compound; case; functional; remark; result
Br in place of one Ni atom 4.0 Å below the Ni/Si-terminated NiSi(111) surface; axes b < a < c; rev-vdW-DF2; metastable, as a structure with a displaced host atom lies over 1 eV lower; "height of Br above the clean surface's top atoms -3.52 Å; displacement of Br from the lattice site 0.72 Å; distance from Br to the nearest Ni 2.29 Å; distance from Br to the nearest Si 2.47 Å; Bader charge of Br -0.59 e; largest displacement of a host atom 1.08 Å"
Si-terminated ZrSi2(021) surface with one Si atom at 5.6 Å depth replaced by Br; axes c < a < b; rev-vdW-DF2; -; "height of Br above the clean surface's top atoms -5.51 Å; displacement of Br from the lattice site 0.17 Å; distance from Br to the nearest Zr 2.69 Å; distance from Br to the nearest Si 2.81 Å; Bader charge of Br -0.78 e; largest displacement of a host atom 0.71 Å"